First-principles data

DFT (PBEsol) predicts that ScBi$_2$FeO$_6$ (R3, #146) (remark: not the ground state; doubtful) has an electron band mass of 3.38 mₑ.

DFT (PBEsol) predicts that SrCa$_2$F$_6$ (P-3m1, #164) (-2.4% biaxial strain in the (0001) plane) (remark: without LO-TO splitting) has a highest phonon wavenumber at q = 0 (without LO–TO splitting) of 391 cm^-1.